formula & symmetry & functional & remark & result \\
\hline
intermetallic PrMg2Zn4 & P4/nmm, No. 129 & DFT-r2SCAN & 4f moments left out & magnetic moment 0.0 Bohr magnetons per atom \\
lithium nickel germanide (LiNiGe) & F-43m, No. 216 & DFT-r2SCAN & - & magnetic moment 0.0 Bohr magnetons per atom \\
sodium lanthanum iron oxide (NaLaFeO4) & P4/nmm, No. 129 & r2SCAN+U+rVV10 & the magnetic order is undecided & magnetic moment 0.6 Bohr magnetons per atom \\
UOF & P4/nmm & DFT-r2SCAN & - & magnetic moment 0.0 Bohr magnetons per atom \\
ordered Cs0.2Li0.8Cl & I-4, No. 82 & r2SCAN+rVV10 & - & ΔH_f -2.1 eV/atom \\
barium disulfate & P2/c, No. 13 & DFT-r2SCAN & - & V/N 16 Å³/atom \\
Au2IBr & Cmme & r2SCAN+rVV10 & - & density 8.43 g/cc; signed distance to the hull of all other phases (positive above) 7 meV per atom; atomization energy per atom 2.71 eV/atom \\
yttrium nickel osmium oxide (Y2NiOsO6) & P21/c, No. 14 & DFT-r2SCAN & - & V/N 11 Å³/atom \\